Relaxed structures from a DFT study of the reaction N-H* + ScCp3 → N-Sc(C5H5)2* + CpH (first ligand exchange) on β-Si3N4(0001) with 6.0 NH2 and 6.0 NH per nm²

They can include metastable forms, forms that only their symmetry keeps from distorting, and reference structures, such as a clean host or a free molecule. Many lattices were held, and may come from another functional. Learned potentials proposed many of the starting structures, and made any amorphous part.

A slab (15 C, 60 H, 69 N, 1 Sc and 45 Si atoms), relaxed in r2SCAN+rVV10 with the first 60 atoms held:
190
Lattice="13.1581 0 0 -6.5791 11.3953 0 0 0 27.5" pbc="T T F"
H 10.907 0.976 6
H 6.859 1.361 6
H 1.971 1.461 6
H 4.328 4.775 6
H 0.28 5.159 6
H 8.55 5.26 6
H -2.251 8.573 6
H 6.859 8.958 6
H 1.971 9.058 6
H 4.546 1.866 6.36
H -0.657 2.727 6.36
H 9.269 3.005 6.359
H -2.033 5.664 6.36
H 5.922 6.525 6.36
H 2.689 6.803 6.359
H 4.546 9.463 6.36
H -0.657 10.323 6.36
H -3.89 10.602 6.359
N 8.772 0 7.197
Si 10.487 0.212 7.197
Si 7.731 1.379 7.197
Si 1.52 2.207 7.197
N -0.203 2.392 7.197
N 4.609 2.426 7.197
N 8.752 2.779 7.197
N 2.193 3.798 7.197
Si 3.908 4.011 7.197
Si 1.152 5.177 7.197
Si 8.099 6.006 7.197
N -1.97 6.225 7.197
N 6.376 6.191 7.197
N 2.173 6.577 7.197
N -4.386 7.597 7.197
Si -2.672 7.809 7.197
Si 7.731 8.975 7.197
Si 1.52 9.804 7.197
N -0.203 9.989 7.197
N 4.609 10.023 7.197
N -4.406 10.375 7.197
N 4.386 0 8.649
N 10.985 1.02 8.649
N 1.97 1.372 8.649
N 6.783 1.406 8.649
Si 5.059 1.591 8.649
Si -1.152 2.42 8.649
Si 9.251 3.586 8.649
N -2.193 3.799 8.649
N 4.406 4.818 8.649
N 0.203 5.205 8.649
N 8.549 5.171 8.649
Si -1.52 5.389 8.649
Si 5.427 6.218 8.649
Si 2.672 7.384 8.649
N 4.386 7.597 8.649
N -2.173 8.617 8.649
N 1.97 8.969 8.649
N 6.782 9.003 8.649
Si 5.059 9.188 8.649
Si -1.152 10.017 8.649
Si -3.908 11.183 8.649
Si 10.491 0.203 10.101
Si 7.741 1.391 10.097
Si 1.505 2.208 10.099
N -0.219 2.39 10.091
N 4.615 2.412 10.088
N 8.76 2.793 10.092
N 2.19 3.8 10.126
Si 3.911 3.996 10.097
Si 1.157 5.192 10.098
Si 8.088 6.008 10.101
N -1.965 6.213 10.091
N 6.361 6.191 10.096
N 2.175 6.597 10.099
N -4.385 7.598 10.128
Si -2.665 7.799 10.102
Si 7.734 8.984 10.109
Si 1.51 9.803 10.107
N -0.215 9.981 10.1
N 4.608 10.005 10.102
N -4.399 10.385 10.092
N 2.192 11.394 10.129
N 10.97 1.018 11.548
N 1.96 1.372 11.545
N 6.798 1.426 11.548
Si 5.077 1.577 11.54
Si -1.166 2.409 11.549
N 0.211 5.226 11.546
Si -3.901 11.198 11.545
Si 9.25 3.605 11.552
N -2.19 3.803 11.641
N 4.408 4.796 11.55
N 8.527 5.175 11.554
Si -1.508 5.39 11.552
Si 5.411 6.202 11.551
Si 2.661 7.399 11.565
N 4.38 7.586 11.646
N -2.159 8.594 11.56
N 1.957 8.981 11.58
N 6.795 9.008 11.571
Si 5.071 9.178 11.563
Si -1.152 9.994 11.566
N -2.181 11.385 11.638
N -0.154 2.41 12.923
N 4.532 2.429 12.909
N 8.768 2.734 12.936
N -2.028 6.248 12.939
N 6.417 6.212 12.935
N 4.555 10.043 12.946
N -4.389 10.337 12.931
Si 10.493 0.229 13.021
Si 7.724 1.385 13.011
Si 1.538 2.2 13.008
Si 3.891 4.003 13
Si 1.129 5.139 13.009
Si 8.114 6.006 13.019
N 2.165 6.515 12.957
Si -2.69 7.823 13.021
Si 7.749 8.977 13.033
Si 1.541 9.837 13.041
N -0.154 10.01 12.97
N 8.782 0.022 13.174
N 2.19 3.793 13.16
N 8.765 7.592 13.151
H 4.091 1.799 13.582
H 9.528 2.686 13.616
H -0.468 3.118 13.593
H -2.485 5.614 13.599
H 2.956 6.396 13.595
H -3.627 10.279 13.609
H -0.492 10.711 13.633
H 5.991 6.723 13.702
H 5.124 9.739 13.743
H 5.943 2.069 14.329
N 10.985 1.104 14.415
N 2.115 1.388 14.417
N 6.669 1.362 14.37
N 4.346 4.869 14.415
N 0.084 4.994 14.366
N 8.67 5.19 14.431
H 1.745 7.993 14.367
N -2.278 8.734 14.426
H 11.953 1.386 14.483
H -0.655 5.676 14.454
H 3.035 8.948 14.465
N 2.011 8.971 14.527
N 6.848 9.132 14.481
H 1.865 0.421 14.56
H 8.371 4.235 14.577
H 5.331 5.013 14.594
H -1.311 8.968 14.599
H 6.787 10.031 14.937
H 4.373 7.295 15.045
H 6.631 8.39 15.135
H 10.589 0.858 15.309
H 7.105 1.359 15.281
H 2.071 1.922 15.275
H 3.871 4.59 15.264
H 0.528 4.823 15.258
H 8.615 5.731 15.285
H -2.768 8.473 15.272
H 8.716 0.342 15.576
H -0.21 7.238 15.767
H 2.248 6.132 15.975
C 4.659 7.603 16.043
H 4.309 9.799 16.049
H -0.272 11.061 16.545
C 8.504 0.078 16.602
C 4.416 8.883 16.63
C 0.408 7.205 16.654
C 1.691 6.616 16.765
H 5.577 5.763 16.868
C 5.311 6.808 16.983
Sc 2.036 9.051 16.981
C 0.656 11.076 17.103
H 10.507 0.136 17.575
C 2.867 11.332 17.638
C 0.087 7.787 17.897
C 4.971 8.846 17.953
C 2.163 6.842 18.077
H -0.826 8.318 18.126
C 5.5 7.577 18.162
H 3.14 6.566 18.45
C 0.827 10.707 18.453
H 5.007 9.67 18.653
C 1.173 7.566 18.776
C 2.193 10.835 18.778
H 5.956 7.224 19.079
H 0.051 10.359 19.119
H 2.644 10.605 19.734
H 1.24 7.901 19.803

A slab (15 C, 60 H, 69 N, 1 Sc and 45 Si atoms), relaxed in r2SCAN+rVV10 with the first 60 atoms held:
190
Lattice="13.1581 0 0 -6.5791 11.3953 0 0 0 27.5" pbc="T T F"
H 10.907 0.976 6
H 6.859 1.361 6
H 1.971 1.461 6
H 4.328 4.775 6
H 0.28 5.159 6
H 8.55 5.26 6
H -2.251 8.573 6
H 6.859 8.958 6
H 1.971 9.058 6
H 4.546 1.866 6.36
H -0.657 2.727 6.36
H 9.269 3.005 6.359
H -2.033 5.664 6.36
H 5.922 6.525 6.36
H 2.689 6.803 6.359
H 4.546 9.463 6.36
H -0.657 10.323 6.36
H -3.89 10.602 6.359
N 8.772 0 7.197
Si 10.487 0.212 7.197
Si 7.731 1.379 7.197
Si 1.52 2.207 7.197
N -0.203 2.392 7.197
N 4.609 2.426 7.197
N 8.752 2.779 7.197
N 2.193 3.798 7.197
Si 3.908 4.011 7.197
Si 1.152 5.177 7.197
Si 8.099 6.006 7.197
N -1.97 6.225 7.197
N 6.376 6.191 7.197
N 2.173 6.577 7.197
N -4.386 7.597 7.197
Si -2.672 7.809 7.197
Si 7.731 8.975 7.197
Si 1.52 9.804 7.197
N -0.203 9.989 7.197
N 4.609 10.023 7.197
N -4.406 10.375 7.197
N 4.386 0 8.649
N 10.985 1.02 8.649
N 1.97 1.372 8.649
N 6.783 1.406 8.649
Si 5.059 1.591 8.649
Si -1.152 2.42 8.649
Si 9.251 3.586 8.649
N -2.193 3.799 8.649
N 4.406 4.818 8.649
N 0.203 5.205 8.649
N 8.549 5.171 8.649
Si -1.52 5.389 8.649
Si 5.427 6.218 8.649
Si 2.672 7.384 8.649
N 4.386 7.597 8.649
N -2.173 8.617 8.649
N 1.97 8.969 8.649
N 6.782 9.003 8.649
Si 5.059 9.188 8.649
Si -1.152 10.017 8.649
Si -3.908 11.183 8.649
N 8.774 0.001 10.131
Si 10.493 0.205 10.109
Si 7.735 1.386 10.1
Si 1.503 2.204 10.102
N -0.223 2.383 10.099
N 4.614 2.413 10.089
N 8.768 2.784 10.099
N 2.191 3.794 10.126
Si 3.911 3.998 10.097
Si 1.162 5.189 10.101
Si 8.089 6.006 10.102
N -1.962 6.213 10.095
N 6.364 6.189 10.091
N 2.183 6.592 10.091
N -4.386 7.598 10.125
Si -2.666 7.798 10.1
Si 7.738 8.988 10.097
Si 1.505 9.807 10.1
N -0.22 9.99 10.094
N 4.621 10.017 10.098
N -4.4 10.39 10.096
N 6.786 1.396 11.545
Si 5.069 1.585 11.548
N 4.402 4.811 11.543
Si -1.493 5.386 11.55
Si 5.412 6.21 11.546
Si 2.673 7.409 11.547
N 6.794 9.019 11.548
N 10.984 1.001 11.581
N 1.937 1.37 11.559
Si -1.163 2.406 11.564
Si 9.256 3.598 11.556
N -2.182 3.801 11.642
N 0.224 5.222 11.553
N 8.547 5.176 11.556
N 4.391 7.607 11.642
N -2.167 8.599 11.554
N 1.953 8.98 11.554
Si 5.077 9.193 11.56
Si -1.167 10.007 11.556
Si -3.922 11.193 11.564
N -2.204 11.393 11.651
N 4.538 2.464 12.911
N 8.754 2.72 12.933
N 6.414 6.198 12.926
N -2 6.254 12.931
N 2.187 6.538 12.923
N -0.167 10.013 12.942
Si 10.451 0.215 13.044
Si 7.703 1.374 13.021
Si 1.545 2.221 13.016
N -0.162 2.427 12.963
Si 3.887 4.04 13.006
Si 1.153 5.188 13.021
Si 8.104 6.012 13.009
Si -2.67 7.82 13.018
Si 7.727 8.933 13.003
Si 1.525 9.801 13.021
N 4.559 10.051 12.959
N -4.417 10.314 12.954
N -4.369 7.585 13.15
N 8.75 0.006 13.186
N 2.184 3.811 13.164
H 4.095 1.835 13.585
H -0.462 3.178 13.591
H 2.938 6.492 13.613
H 6.099 6.9 13.602
H 4.103 9.407 13.612
H -3.639 10.234 13.612
H -0.505 10.697 13.622
H -2.202 5.629 13.705
H 8.847 3.31 13.76
H 11.97 1.306 14.327
N 2.157 1.407 14.404
N 6.662 1.369 14.38
H 5.93 2.066 14.391
N 4.314 4.939 14.413
N 0.191 5.151 14.429
N -2.25 8.711 14.432
N 6.687 8.768 14.363
N 2.103 8.957 14.412
H 1.962 0.428 14.543
N 11.007 1.013 14.539
N 8.509 5.145 14.456
H 1.803 7.996 14.518
H 5.966 9.468 14.46
H 10.492 1.898 14.573
H 5.279 5.196 14.562
H -1.275 8.925 14.587
H -0.448 5.89 14.672
H 7.752 4.635 14.895
H 10.673 3.938 15.124
H 9.023 5.648 15.167
H 7.154 8.607 15.246
H 7.036 1.194 15.3
H 2.168 1.927 15.269
H 0.519 4.672 15.254
H 3.851 4.668 15.27
H -2.703 8.41 15.286
H 2.04 9.455 15.29
H -6.223 11.057 15.462
H 1.918 11.375 15.708
H -0.334 2.6 16.011
C -2.098 3.95 16.136
H 8.624 2.617 16.22
H 5.162 9.309 16.514
C 6.598 11.034 16.486
C -1.065 3.104 16.64
C 8.732 0.426 16.664
C 8.821 1.817 16.921
Sc 11.122 0.924 16.989
C 5.658 10.119 17.034
H 9.856 5.536 17.121
C -2.494 4.812 17.156
H 1.088 1.359 17.403
C 0.398 0.533 17.503
C 2.528 11.135 17.837
C -0.83 3.499 17.999
H 2.575 10.061 17.956
C 9.259 1.986 18.252
C -1.713 4.533 18.305
C 5.482 10.451 18.393
C 12.85 0.187 18.679
H 9.472 2.932 18.727
H -0.07 3.101 18.659
C 9.437 0.705 18.817
H 4.83 9.943 19.089
H -1.808 5.02 19.267
H -0.244 0.694 19.633
H 9.776 0.5 19.823

A slab (15 C, 60 H, 69 N, 1 Sc and 45 Si atoms), relaxed in r2SCAN+rVV10 with the first 60 atoms held:
190
Lattice="13.1581 0 0 -6.5791 11.3953 0 0 0 27.5" pbc="T T F"
H 10.907 0.976 6
H 6.859 1.361 6
H 1.971 1.461 6
H 4.328 4.775 6
H 0.28 5.159 6
H 8.55 5.26 6
H -2.251 8.573 6
H 6.859 8.958 6
H 1.971 9.058 6
H 4.546 1.866 6.36
H -0.657 2.727 6.36
H 9.269 3.005 6.359
H -2.033 5.664 6.36
H 5.922 6.525 6.36
H 2.689 6.803 6.359
H 4.546 9.463 6.36
H -0.657 10.323 6.36
H -3.89 10.602 6.359
N 8.772 0 7.197
Si 10.487 0.212 7.197
Si 7.731 1.379 7.197
Si 1.52 2.207 7.197
N -0.203 2.392 7.197
N 4.609 2.426 7.197
N 8.752 2.779 7.197
N 2.193 3.798 7.197
Si 3.908 4.011 7.197
Si 1.152 5.177 7.197
Si 8.099 6.006 7.197
N -1.97 6.225 7.197
N 6.376 6.191 7.197
N 2.173 6.577 7.197
N -4.386 7.597 7.197
Si -2.672 7.809 7.197
Si 7.731 8.975 7.197
Si 1.52 9.804 7.197
N -0.203 9.989 7.197
N 4.609 10.023 7.197
N -4.406 10.375 7.197
N 4.386 0 8.649
N 10.985 1.02 8.649
N 1.97 1.372 8.649
N 6.783 1.406 8.649
Si 5.059 1.591 8.649
Si -1.152 2.42 8.649
Si 9.251 3.586 8.649
N -2.193 3.799 8.649
N 4.406 4.818 8.649
N 0.203 5.205 8.649
N 8.549 5.171 8.649
Si -1.52 5.389 8.649
Si 5.427 6.218 8.649
Si 2.672 7.384 8.649
N 4.386 7.597 8.649
N -2.173 8.617 8.649
N 1.97 8.969 8.649
N 6.782 9.003 8.649
Si 5.059 9.188 8.649
Si -1.152 10.017 8.649
Si -3.908 11.183 8.649
N 8.772 0 10.133
Si 10.494 0.2 10.101
Si 7.738 1.391 10.102
Si 1.506 2.207 10.102
N -0.219 2.391 10.094
N 4.618 2.413 10.094
N 8.759 2.792 10.094
N 2.193 3.798 10.131
Si 3.914 3.999 10.101
Si 1.159 5.188 10.101
Si 8.085 6.007 10.101
N -1.963 6.211 10.093
N 6.36 6.191 10.094
N 2.181 6.59 10.093
N -4.386 7.597 10.132
Si -2.664 7.797 10.101
Si 7.738 8.988 10.102
Si 1.505 9.805 10.098
N -0.219 9.989 10.094
N 4.618 10.01 10.094
N -4.398 10.389 10.094
N 1.953 8.972 11.55
N 4.387 0 11.647
N 10.991 1.002 11.555
N 1.953 1.376 11.556
N 6.795 1.42 11.557
Si 5.075 1.587 11.556
Si -1.162 2.408 11.557
Si 9.246 3.602 11.555
N -2.194 3.797 11.646
N 4.412 4.802 11.556
N 0.215 5.219 11.554
N 8.53 5.174 11.555
Si -1.505 5.384 11.554
Si 5.417 6.207 11.556
Si 2.667 7.398 11.554
N 4.386 7.598 11.65
N -2.165 8.598 11.556
N 6.796 9.018 11.556
Si 5.076 9.185 11.557
Si -1.163 10.005 11.555
Si -3.912 11.198 11.556
N -0.157 2.418 12.938
N 4.56 2.45 12.938
N 8.752 2.728 12.939
N -2.021 6.247 12.935
N 6.422 6.219 12.939
N 2.175 6.519 12.936
N -0.155 10.019 12.938
N 4.56 10.051 12.939
N -4.403 10.321 12.937
Si 10.477 0.231 13.018
Si 7.722 1.367 13.022
Si 1.537 2.207 13.02
Si 3.897 4.024 13.016
Si 1.141 5.156 13.018
Si 8.116 6.007 13.018
Si -2.682 7.821 13.017
Si 7.726 8.959 13.019
Si 1.54 9.812 13.004
N 8.772 0.004 13.184
N 2.194 3.798 13.178
N -4.385 7.595 13.18
H 4.129 1.817 13.614
H 9.513 2.682 13.618
H -0.491 3.102 13.619
H -2.45 5.613 13.612
H 2.948 6.46 13.601
H 6.088 6.907 13.616
H 4.132 9.412 13.612
H -3.647 10.279 13.622
H -0.485 10.719 13.606
N 10.912 1.139 14.422
N 6.717 1.289 14.423
N 2.104 1.379 14.426
N 4.342 4.925 14.429
N 0.131 5.079 14.414
N 8.68 5.175 14.424
N -2.234 8.723 14.422
N 6.719 8.883 14.418
N 2.108 8.966 14.405
H 6.028 2.018 14.55
H 5.33 5.115 14.541
H -0.559 5.811 14.521
H 1.755 8.025 14.521
H -1.253 8.94 14.539
H 6.056 9.635 14.544
H 1.791 0.428 14.566
H 11.889 1.347 14.574
H 8.369 4.223 14.561
H 10.448 0.864 15.277
H 7.184 1.063 15.292
H 2.044 1.918 15.281
H 3.942 4.552 15.282
H 0.618 4.906 15.284
H 8.629 5.712 15.28
H -2.661 8.415 15.286
H 7.197 8.678 15.286
H 1.988 9.511 15.251
H 2.539 6.45 15.83
H 4.402 10.099 15.957
H 0.128 10.122 16.231
H 4.923 7.551 16.55
H 0.106 7.235 16.694
C 2.201 6.483 16.858
C 4.528 9.7 16.955
H 8.753 0.274 17.051
C 0.496 10.207 17.246
C 0.925 6.905 17.318
C 4.803 8.346 17.273
C 1.569 11.03 17.681
H 3.981 5.744 17.95
C 2.959 6.091 17.975
Sc 2.475 8.7 18.128
H 10.857 0.093 18.247
C 4.482 10.431 18.157
H -0.88 8.884 18.367
C -0.059 9.586 18.377
C 0.92 6.798 18.724
C 4.884 8.243 18.677
C 2.192 6.325 19.132
C 1.682 10.889 19.08
H 5.093 7.349 19.246
C 4.657 9.531 19.225
H 0.096 7.026 19.384
C 0.692 9.969 19.505
H 8.966 0.003 19.721
H 2.499 6.13 20.152
H 4.663 9.784 20.278
H 0.516 9.654 20.526

A slab (15 C, 60 H, 69 N, 1 Sc and 45 Si atoms), relaxed in r2SCAN+rVV10 with the first 60 atoms held:
190
Lattice="13.1581 0 0 -6.5791 11.3953 0 0 0 27.5" pbc="T T F"
H 10.907 0.976 6
H 6.859 1.361 6
H 1.971 1.461 6
H 4.328 4.775 6
H 0.28 5.159 6
H 8.55 5.26 6
H -2.251 8.573 6
H 6.859 8.958 6
H 1.971 9.058 6
H 4.546 1.866 6.36
H -0.657 2.727 6.36
H 9.268 3.005 6.359
H -2.033 5.664 6.36
H 5.922 6.525 6.36
H 2.69 6.803 6.359
H 4.546 9.463 6.36
H -0.657 10.323 6.36
H -3.89 10.602 6.359
N 8.772 0 7.197
Si 10.487 0.212 7.197
Si 7.731 1.378 7.197
Si 1.52 2.207 7.197
N -0.203 2.392 7.197
N 4.609 2.426 7.197
N 8.752 2.779 7.197
N 2.193 3.798 7.197
Si 3.908 4.011 7.197
Si 1.152 5.177 7.197
Si 8.099 6.006 7.197
N -1.97 6.225 7.197
N 6.376 6.19 7.197
N 2.173 6.577 7.197
N -4.386 7.597 7.197
Si -2.672 7.809 7.197
Si 7.731 8.975 7.197
Si 1.52 9.804 7.197
N -0.203 9.989 7.197
N 4.609 10.023 7.197
N -4.406 10.375 7.197
N 4.386 0 8.649
N 10.985 1.02 8.649
N 1.97 1.372 8.649
N 6.782 1.406 8.649
Si 5.059 1.591 8.649
Si -1.152 2.42 8.649
Si 9.251 3.586 8.649
N -2.193 3.798 8.649
N 4.406 4.818 8.649
N 0.203 5.205 8.649
N 8.549 5.171 8.649
Si -1.52 5.39 8.649
Si 5.427 6.218 8.649
Si 2.672 7.384 8.649
N 4.386 7.597 8.649
N -2.173 8.617 8.649
N 1.97 8.969 8.649
N 6.782 9.003 8.649
Si 5.059 9.188 8.649
Si -1.152 10.017 8.649
Si -3.908 11.183 8.649
N 8.772 0 10.133
Si 10.494 0.2 10.102
Si 7.738 1.39 10.101
Si 1.505 2.207 10.102
N -0.219 2.392 10.093
N 4.616 2.413 10.094
N 8.758 2.792 10.094
N 2.192 3.798 10.133
Si 3.913 3.999 10.102
Si 1.158 5.189 10.102
Si 8.084 6.006 10.103
N -1.963 6.212 10.094
N 6.36 6.191 10.094
N 2.181 6.59 10.094
N -4.385 7.597 10.137
Si -2.665 7.797 10.1
Si 7.738 8.988 10.103
Si 1.507 9.804 10.101
N -0.218 9.99 10.094
N 4.619 10.01 10.094
N -4.398 10.389 10.095
N 10.992 1.003 11.555
N 1.949 1.375 11.555
N 6.793 1.42 11.556
Si 5.074 1.589 11.556
Si -1.164 2.409 11.554
Si 9.245 3.601 11.555
N 10.963 3.798 11.644
N 4.412 4.8 11.555
N 0.213 5.222 11.556
N 8.528 5.173 11.558
Si -1.507 5.384 11.554
Si 5.416 6.207 11.556
Si 2.668 7.399 11.555
N 4.387 7.597 11.646
N -2.165 8.601 11.553
N 1.951 8.971 11.554
N 6.796 9.018 11.558
Si 5.076 9.184 11.556
Si -1.16 10.008 11.555
Si -3.913 11.198 11.558
N 4.386 0 11.651
N -0.16 2.424 12.935
N 4.561 2.451 12.939
N 8.76 2.72 12.936
N -2.032 6.243 12.936
N 6.419 6.219 12.939
N 2.18 6.519 12.936
N -0.15 10.029 12.937
N 4.559 10.05 12.935
N -4.399 10.313 12.938
Si 10.48 0.228 13.018
Si 7.726 1.363 13.015
Si 1.534 2.212 13.017
Si 3.898 4.026 13.019
Si 1.145 5.16 13.017
Si 8.112 6.001 13.026
Si -2.688 7.821 13.006
Si 7.72 8.957 13.025
Si 1.547 9.807 13.017
N 8.774 0.003 13.18
N 2.194 3.799 13.178
N 8.768 7.593 13.196
H 4.12 1.819 13.611
H 9.526 2.662 13.61
H -0.498 3.102 13.62
H -2.48 5.609 13.601
H 2.946 6.459 13.61
H 6.077 6.899 13.619
H 4.125 9.417 13.611
H -3.645 10.264 13.624
H -0.472 10.732 13.605
N 10.917 1.131 14.425
N 6.722 1.297 14.428
N 2.099 1.373 14.408
N 4.336 4.927 14.426
N 0.136 5.094 14.419
N 8.675 5.155 14.421
N -2.202 8.723 14.403
N 6.705 8.899 14.418
H -1.216 8.962 14.412
N 2.125 8.968 14.407
H 1.8 0.417 14.538
H 6.048 2.046 14.533
H 8.389 4.189 14.513
H -0.566 5.817 14.511
H 1.854 8 14.517
H 6.014 9.627 14.536
H 11.898 1.339 14.559
H 5.316 5.135 14.562
H 10.489 0.802 15.281
H 7.254 1.17 15.282
H 2.102 1.883 15.281
H 3.904 4.607 15.282
H 0.626 4.929 15.289
H 8.592 5.648 15.301
H -2.456 8.237 15.256
H 7.133 8.63 15.292
H 2.057 9.467 15.285
H -2.292 11.383 15.685
H -4.33 7.681 15.951
H -0.084 7.734 16.003
H 0.201 10.35 16.526
H -4.671 10.479 16.532
C -2.621 11.333 16.716
H -2.318 6.171 16.882
C -4.063 7.558 16.995
C -0.061 8.184 16.987
C -3.877 10.85 17.166
C 0.102 9.567 17.266
C -2.988 6.769 17.485
C 4.687 0.359 17.841
H 5.69 0.76 17.824
H 7.58 8.789 18.049
Sc -2.254 9.143 18.002
C 8.429 8.123 18.097
C -0.138 7.499 18.211
H -0.286 6.435 18.329
C -3.9 10.947 18.573
C 0.099 9.724 18.668
C -2.979 6.884 18.889
C 3.923 0.083 18.994
H 0.22 10.65 19.211
H -4.718 10.672 19.223
C -4.041 7.745 19.265
C -0.084 8.447 19.251
H -2.298 6.394 19.569
H 4.215 0.284 20.017
H -4.301 8.025 20.277
H -0.124 8.235 20.312

A slab (10 C, 54 H, 69 N, 1 Sc and 45 Si atoms), relaxed in r2SCAN+rVV10 with the first 60 atoms held:
179
Lattice="13.1581 0 0 -6.5791 11.3953 0 0 0 27.5" pbc="T T F"
H 10.907 0.976 6
H 6.859 1.361 6
H 1.971 1.461 6
H 4.328 4.775 6
H 0.28 5.159 6
H 8.55 5.26 6
H -2.251 8.573 6
H 6.859 8.958 6
H 1.971 9.058 6
H 4.546 1.866 6.36
H -0.657 2.727 6.36
H 9.269 3.005 6.359
H -2.033 5.664 6.36
H 5.922 6.525 6.36
H 2.689 6.803 6.359
H 4.546 9.463 6.36
H -0.657 10.323 6.36
H -3.89 10.602 6.359
N 8.772 0 7.197
Si 10.487 0.212 7.197
Si 7.731 1.379 7.197
Si 1.52 2.207 7.197
N -0.203 2.392 7.197
N 4.609 2.426 7.197
N 8.752 2.779 7.197
N 2.193 3.798 7.197
Si 3.908 4.011 7.197
Si 1.152 5.177 7.197
Si 8.099 6.006 7.197
N -1.97 6.225 7.197
N 6.376 6.191 7.197
N 2.173 6.577 7.197
N -4.386 7.597 7.197
Si -2.672 7.809 7.197
Si 7.731 8.975 7.197
Si 1.52 9.804 7.197
N -0.203 9.989 7.197
N 4.609 10.023 7.197
N -4.406 10.375 7.197
N 4.386 0 8.649
N 10.985 1.02 8.649
N 1.97 1.372 8.649
N 6.783 1.406 8.649
Si 5.059 1.591 8.649
Si -1.152 2.42 8.649
Si 9.251 3.586 8.649
N -2.193 3.799 8.649
N 4.406 4.818 8.649
N 0.203 5.205 8.649
N 8.549 5.171 8.649
Si -1.52 5.389 8.649
Si 5.427 6.218 8.649
Si 2.672 7.384 8.649
N 4.386 7.597 8.649
N -2.173 8.617 8.649
N 1.97 8.969 8.649
N 6.782 9.003 8.649
Si 5.059 9.188 8.649
Si -1.152 10.017 8.649
Si -3.908 11.183 8.649
Si 10.491 0.199 10.103
Si 7.74 1.388 10.099
Si 1.504 2.207 10.101
N -0.22 2.389 10.094
N 4.611 2.412 10.085
N 8.764 2.789 10.091
N 2.191 3.799 10.135
Si 3.912 3.997 10.096
Si 1.161 5.193 10.102
Si 8.086 6.007 10.1
N -1.961 6.212 10.094
N 6.361 6.191 10.092
N 2.182 6.595 10.097
N -4.386 7.598 10.134
Si -2.664 7.798 10.103
Si 7.736 8.988 10.102
Si 1.505 9.798 10.12
N -0.219 9.986 10.095
N 4.615 10.008 10.096
N -4.403 10.389 10.092
N 2.193 11.391 10.138
N 6.79 1.432 11.546
Si 5.07 1.575 11.535
Si 9.256 3.602 11.548
N 4.416 4.794 11.55
N 10.99 0.997 11.56
N 1.941 1.371 11.556
Si -1.164 2.404 11.554
N -2.185 3.8 11.64
N 0.22 5.23 11.559
N 8.536 5.174 11.551
Si -1.501 5.387 11.555
Si 5.416 6.205 11.551
Si 2.663 7.407 11.562
N -2.164 8.596 11.558
N 1.932 8.972 11.592
N 6.792 9.022 11.558
Si 5.07 9.184 11.558
Si -1.162 10.004 11.555
Si -3.915 11.197 11.552
N -2.198 11.388 11.629
N 4.385 7.595 11.652
N -0.162 2.422 12.938
N 4.513 2.422 12.901
N 8.777 2.722 12.924
N -2.02 6.247 12.937
N 6.431 6.229 12.926
N 2.213 6.497 12.945
N 4.539 10.043 12.939
N -0.175 10.051 12.945
N -4.4 10.319 12.937
Si 10.456 0.227 13.022
Si 7.719 1.38 13.009
Si 1.531 2.204 13.02
Si 3.893 4.002 12.999
Si 1.146 5.157 13.021
Si 8.125 6.006 13.013
Si -2.677 7.822 13.021
Si 7.728 8.959 13.015
Si 1.516 9.804 13.092
N 8.754 0.013 13.198
N 2.189 3.793 13.19
N -4.383 7.597 13.185
H 4.089 1.788 13.579
H 9.533 2.671 13.608
H -0.501 3.112 13.611
H -2.435 5.613 13.62
H 3.019 6.359 13.56
H 6.106 6.923 13.6
H 4.119 9.413 13.623
H -3.638 10.27 13.615
H -0.528 10.747 13.601
H 5.964 2.153 14.328
H 2.061 7.973 14.258
N 10.933 1.116 14.429
N 2.092 1.369 14.423
N 6.664 1.421 14.369
N 4.4 4.878 14.386
N 0.13 5.089 14.415
N 8.673 5.167 14.42
N -2.224 8.719 14.429
N 6.715 8.894 14.419
H 11.918 1.328 14.521
H 8.365 4.209 14.531
H 5.384 5.104 14.452
H -1.236 8.914 14.541
N 1.978 8.963 14.516
H 6.055 9.652 14.537
H 1.789 0.414 14.56
H -0.525 5.844 14.566
H 10.552 0.754 15.294
H 7.104 1.401 15.276
H 2.065 1.901 15.282
H 4.029 4.574 15.275
H 0.575 4.792 15.272
H 8.568 5.689 15.281
H 4.527 7.405 15.252
H -2.634 8.373 15.288
H 7.213 8.696 15.278
H -0.262 10.822 15.786
H 2.348 5.988 15.905
C 4.03 7.405 16.211
H 8.641 0.696 16.258
Sc 2.177 9.009 16.545
C 2.89 6.654 16.563
C 0.368 10.691 16.653
C 1.585 11.366 16.905
C 4.394 8.19 17.332
H 5.231 8.876 17.382
C 0.134 9.811 17.734
H -0.72 9.153 17.841
C 2.553 6.965 17.906
C 2.093 10.91 18.149
C 3.497 7.897 18.385
H 1.726 6.55 18.469
H 3.009 11.24 18.622
C 1.186 9.962 18.665
H 3.517 8.335 19.372
H 1.29 9.422 19.595
